Calculated properties

| Crystal | Case | Method | Remark | Mixing energy relative to isostructural SnSeTe and SnSTe sheets [meV atom⁻¹] |
|---|---|---|---|---|
| Sn₂SeSTe₂ | two-dimensional (2D) nanosheet | RPBE+D3 | doubtful: it includes the strain energy of another functional's geometry | 2.029 |